| Formula | Symmetry | System | Method | Remark | Surface energy σ [J m⁻²] |
|---|---|---|---|---|---|
| ordered FeGa0.2Al0.8 | P4/mmm | (110) surface, 4.0 Å film | DFT (PBEsol) | - | 1.94 |
| Ag7Zn2Ga2 | Imm2 | (010) surface, 17.6 Å film | DFT (PBEsol) | - | 0.99 |
| SrNiGe3 | I4mm | (100) surface, 4.3 Å film | r2SCAN+rVV10 | - | 1.00 |
| ordered In0.5Ga0.5P | P3m1 | (11-20) surface, 8.0 Å film | DFT (PBEsol) | - | 0.61 |
| BaCaPt | P4/nmm | (100) surface, 11.8 Å film | HSE06 hybrid DFT | doubtful: it includes the strain energy of another functional's geometry | 0.40 |
| Tl2Cu2ZrS4 | C2/m | (010) surface, 5.6 Å film | DFT-LDA | doubtful: it includes the strain energy of another functional's geometry | 0.67 |
| RbBiF6 | R-3 | (11-20) surface, 15.7 Å film | DFT (PBEsol) | - | 0.07 |
| Gd2S3-type Sc2O3 | Pnma | (100) surface, 8.4 Å film | DFT (PBEsol) | - | 0.73 |
| ScHfAg | Pnma | (100) surface, 9.5 Å film | r2SCAN+D3(BJ)-ATM | - | 1.84 |
| Mg2La3In | P4/mmm | (110) surface, 8.3 Å film | r2SCAN+rVV10 | - | 0.93 |
| Ta2AlO6 | P4_2/mnm | (001) surface, 17.9 Å film | vdW-DF2 | doubtful: it includes the strain energy of another functional's geometry | 1.46 |
| AgCrTe2 | R-3m | (10-10) surface, 5.7 Å film | MS1 | doubtful: it includes the strain energy of another functional's geometry | 0.50 |
| Y5Ir4Ni | P4/mmm | (110) surface, 4.7 Å film | DFT (PBEsol) | - | 1.25 |
| Cr2RhN | R3m | (11-20) surface, 4.0 Å film | r2SCAN+rVV10 | - | 2.97 |
| SrPd4Si4 | I4/m | (100) surface, 8.3 Å film | HSE06 hybrid DFT | doubtful: it includes the strain energy of another functional's geometry | 1.32 |
| sellaite (MgF2) | - | (110) surface, 13.1 Å film | DFT (PBEsol) | - | 0.65 |
| ordered In0.8Ga0.2As0.8Sb0.2 | I-4m2 | (100) surface, 8.6 Å film | MACE-MPA-0 (machine-learned potential) | - | 0.44 |
| Zr6Al2P | P-62m | (10-10) surface, 13.0 Å film | MS-B86bl | doubtful: it includes the strain energy of another functional's geometry | 1.88 |
| Ca2In3 | Fdd2 | (100) surface, 5.4 Å film | DFT (PBEsol) | - | 0.75 |
| Mg4AgGa5 | P4/mmm | (101) surface, 11.9 Å film | DFT-LDA | doubtful: it includes the strain energy of another functional's geometry | 0.92 |
| ZrAuZn2 | Fm-3m | (110) surface, 6.7 Å film | TM | doubtful: it includes the strain energy of another functional's geometry | 1.65 |
| Ti4CuGa5 | P4/m | (110) surface, 17.5 Å film | MS0 | doubtful: it includes the strain energy of another functional's geometry | 2.20 |
| Ba2HgPSb | P2_1/m | (010) surface, 11.7 Å film | r2SCAN+SOC | doubtful: it includes the strain energy of another functional's geometry | 0.66 |
| CoSi | P2_1/c | (001) surface, 9.0 Å film | MACE-MPA-0 (machine-learned potential) | - | 1.70 |
| TiGeN2O | Cc | (010) surface, 12.0 Å film | DFT (PBEsol) | - | 1.41 |
| Y4SiSe3 | I4/mmm | (100) surface, 14.3 Å film | SG4 | doubtful: it includes the strain energy of another functional's geometry | 0.72 |
| CaYIr | F-43m | (110) surface, 16.6 Å film | N12-SX | doubtful: it includes the strain energy of another functional's geometry | 0.92 |
| CaTaGe | P4/nmm | (101) surface, 10.8 Å film | optPBE-vdW | doubtful: it includes the strain energy of another functional's geometry | 1.69 |
| Sc2PdCuAl4 | Amm2 | (010) surface, 10.3 Å film | rev-vdW-DF2 | doubtful: it includes the strain energy of another functional's geometry | 1.74 |
| BaAu2Sn | R-3m | (10-10) surface, 8.2 Å film | r2SCAN+SOC | doubtful: it includes the strain energy of another functional's geometry | 0.62 |
| ordered In0.5Ga0.5Bi | I-42d | (110) surface, 4.6 Å film | DFT (PBEsol) | - | 0.32 |
| Sr4Zn | I4/m | (001) surface, 8.0 Å film | PET-MAD-S 1.6 (machine-learned potential) | - | 0.50 |